compound  system  theory  remark  log10 of the pseudo-first-order rate constant (s⁻¹) for reaction of a free site with the gas at 1 Torr and 400 °C  log10 of the pseudo-first-order rate constant (s⁻¹) for reaction of a free site with the gas at 1 Torr and 600 °C  log10 of the pseudo-first-order rate constant (s⁻¹) for reaction of a free site with the gas at 1 Torr and 800 °C  log10 of the pseudo-first-order rate constant (s⁻¹) for reaction of a free site with the gas at 1 Torr and 1000 °C  common logarithm of the rate coefficient in s⁻¹ for reaction from the adsorbed state at T = 400 °C  common logarithm of the rate coefficient in s⁻¹ for reaction from the adsorbed state at T = 600 °C
Si(110) with all other surface sites terminated by H  reaction SiF4(g) → SiF3* + F* (dissociative adsorption) at two bonded surface atoms (bare Si and bare Si), periodic cell with a 1.25 nm² cross section  transition-state theory on HSE06-D3(BJ)//r2SCAN+rVV10 with a ωB97M-V cluster correction  r2SCAN+rVV10 missed its lab check on barriers  -0.1  0.5  0.8  1.1  8.0  8.8